{"compound": "MgHg12", "space_group": "Im-3, #204", "method": "r²SCAN", "volume [Å³ per atom]": 24.9}
{"compound": "Ho2MgSn2", "space_group": "P4/mbm, #127", "method": "r²SCAN+rVV10", "shear modulus [GPa]": 49, "Young's modulus [GPa]": 120}
{"compound": "double perovskite LiPr2OsO6", "method": "r²SCAN", "volume [Å³ per atom]": 12.3}
{"compound": "ordered IrSn0.5Si0.5", "space_group": "Pmmn, #59", "method": "r²SCAN, for the best-conducting or the mean polarisation", "remark": "above a zero of ε1 at 1.05 eV that is too damped to count", "energy of the lowest plasmon for the best-conducting or the mean polarisation [eV]": 20.85}
{"compound": "Mg3SeS2", "space_group": "P-3m1", "method": "HSE", "volume [Å³ per atom]": 18.5}
{"compound": "Sc5Sb4S", "space_group": "C2/m, #12", "method": "r²SCAN", "bulk modulus [GPa]": 74}
{"compound": "D019 WIr3", "space_group": "P6_3/mmc, #194", "method": "r²SCAN", "bulk modulus [GPa]": 382}
{"compound": "LiNbO3-type ZnTiO3", "method": "AMSET without the carriers' screening of phonons (r²SCAN's bands fitted to HSE06's, with spin-orbit coupling)", "share of polar phonons in the pure crystal's scattering of holes at 300 K [%]": 81, "ratio of the best axis's peak power factor with holes at 300 K by AMSET to the worst axis's at that doping": 1.9, "peak power factor with holes at 300 K by AMSET along the best axis [μW/(cm K²)]": 6.8, "conductivity with 10¹⁹ holes per cm³ at 300 K by AMSET [S/cm]": 14, "mobility with 10¹⁹ holes per cm³ at 300 K by AMSET [cm²/(V s)]": 9}
{"compound": "GaVO4", "space_group": "Cmcm", "system": "temperature: 300, mass of: Ga, mass: 52.0", "method": "Boltzmann equation in r²SCAN+U, with Ga's mass set to 52", "share of the lattice thermal conductivity that is tunnelling between modes at 300 K by the Boltzmann equation in r2SCAN+U, with one element's mass changed [%]": 2.74, "share of the heat-carrying phonons' scattering that is by four-phonon collisions at 300 K by the Boltzmann equation in r2SCAN+U, with one element's mass changed [%]": 3.6, "free path beyond which half of the heat is carried at 300 K by the Boltzmann equation in r2SCAN+U, with one element's mass changed [nm]": 46.5, "lattice thermal conductivity along a at 300 K by the Boltzmann equation in r2SCAN+U, with one element's mass changed [W/(m K)]": 16.48, "lattice thermal conductivity along b at 300 K by the Boltzmann equation in r2SCAN+U, with one element's mass changed [W/(m K)]": 12.57, "lattice thermal conductivity along c at 300 K by the Boltzmann equation in r2SCAN+U, with one element's mass changed [W/(m K)]": 11.72}
{"compound": "Y4NCl5", "space_group": "C2/m, #12", "system": "(100) slab", "method": "r²SCAN+rVV10", "work function [eV]": 2.47}
{"compound": "Ti3C2As", "space_group": "P6_3/mmc, #194", "method": "r²SCAN", "spread of the superconducting gap over the Fermi surface in r2SCAN, with any correction for spin-orbit coupling [%]": 33, "London penetration depth without defects in r2SCAN, with any correction for spin-orbit coupling [nm]": 71, "coherence length without defects in r2SCAN, with any correction for spin-orbit coupling [nm]": 16, "product of λ and the phonons' mean square energy in r2SCAN, with any correction for spin-orbit coupling [meV²]": 1351, "logarithmic mean energy of the phonons that couple [meV]": 28.4}
{"compound": "Al5Sb3Te3", "space_group": "Pmm2, #25", "system": "temperature: 300", "method": "Boltzmann equation in the hybrid HSE06", "mean lattice thermal conductivity at 300 K by the Boltzmann equation in HSE06 [W/(m K)]": 8.22, "lattice thermal conductivity in its worst direction at 300 K by the Boltzmann equation in HSE06 [W/(m K)]": 4.84, "ratio of the best direction's lattice thermal conductivity to the worst's at 300 K by the Boltzmann equation in HSE06": 2.66, "mean width of the phonons, as a share of their frequency, at 300 K by the Boltzmann equation in HSE06 [%]": 0.47, "share of the lattice thermal conductivity that is tunnelling between modes at 300 K by the Boltzmann equation in HSE06 [%]": 0.65}
{"compound": "Tm6Ni2Pb", "space_group": "Immm, #71", "method": "r²SCAN", "remark": "4f levels left out", "theoretical band gap [eV]": 0.00}
{"compound": "SeF6", "space_group": "R-3, #148", "method": "r²SCAN+rVV10", "bulk modulus [GPa]": 13}
{"compound": "RhAuBi4", "space_group": "P4/mmm", "method": "r²SCAN+rVV10", "width of the hyperbolic range of photon energy [eV]": 0.00, "chroma C*": 4, "lightness L*": 81, "redness a*": 4, "yellowness b*": -2, "least plasma energy over polarisations [eV]": 5.25}
{"compound": "BaSnS3", "space_group": "Pnma, #62", "method": "HSE", "theoretical band gap [eV]": 1.68}
{"compound": "Y3Ge2", "space_group": "P4/mbm, #127", "method": "r²SCAN+rVV10", "formation energy [eV per atom]": -0.91}
{"compound": "GdB", "space_group": "Cmcm, #63", "method": "r²SCAN", "density [g/cm³]": 7.30, "energy above competing phases [meV/atom]": 11, "cohesive energy [eV/atom]": 5.53, "states at Fermi level [per eV per atom]": 0.44}
{"compound": "MgTa2N3", "space_group": "P6_3/mcm, #193", "system": "(21-30) slab", "method": "r²SCAN", "work function [eV]": 3.40}
{"compound": "tetragonal spinel LiZnNbO4", "space_group": "P4_322, #95", "system": "gap: own, wavelength: 589, thickness: 500", "method": "r²SCAN with independent particles and r²SCANh's gap, at long wavelengths", "long-wave refractive index by independent particles": 2.051, "long-wave birefringence by independent particles": 0.006}
{"compound": "cubic K2MnF6", "method": "HSE", "theoretical band gap [eV]": 5.80}
{"compound": "Hg3In4S", "space_group": "Cmmm, #65", "method": "r²SCAN+rVV10", "magnetic moment [μB per atom]": 0.00}
{"compound": "Bi2CuFeO6", "space_group": "R3, #146", "system": "double counting: fixed, kelvin: 600", "method": "PBEsol+DMFT at 600 K with a fixed double counting, paramagnetic", "paramagnet's gap by DMFT [eV]": 0.0, "paramagnet's largest lasting local moment along one axis by DMFT [μB]": 3.34, "largest instantaneous local moment along one axis by DMFT [μB]": 3.54}
{"compound": "Pb3Sb8", "space_group": "R-3m, #166", "system": "element: Sb", "method": "r²SCAN+rVV10, calibrated", "isomer shift of ¹²¹Sb [mm/s]": -2.13}